Q: What does r2SCAN+rVV10 give for Pd2SnBi2 (Cmcm)?
A: The magnetic moment is 0.00 μB per atom.

Q: What does r2SCAN+DMFT at 600 K with a fixed double counting give for Ti6AsSe8 (R-3) (double counting: fixed, bands: r2scan, kelvin: 600)?
A: The DMFT magnetic-ion character of the band-edge states (lesser of the two edge values, 0 if there is no gap or a broad band defines it) is 0.00 %.